Simulation summary

| Crystal | Symmetry | Case | Theory | Result |
|---|---|---|---|---|
| SnCsSb | C2/m | (010) facet, 8.9 Å thin film | HISS | EA 3.06 eV |
| Sr₂Mg₂SiSn | P2₁/m | - | r2SCAN | length of lattice vector a 9.053 angstrom; unit cell dimension b 4.655 angstrom; unit-cell edge length c 9.055 angstrom; ρ 3.656 g/cm3; average nearest-neighbor distance 3.019 angstrom; interaxial angle β in the conventional cell 118.1 deg |
| trilithium tantalate | C2/m | neutral missing tantalum atom (v_Ta), 48-atom host supercell, chemical potentials taken from the elemental phases | r2SCAN | formation energy E_f 17.09 eV |
| Mo₂WZrS₈ | P6̄m2 | rhenium incorporated on the molybdenum sublattice (Re_Mo), site fraction 1/6 | vdW-DF-cx | DOS near EF (about ±0.4 eV) 0.269 states/eV per atom |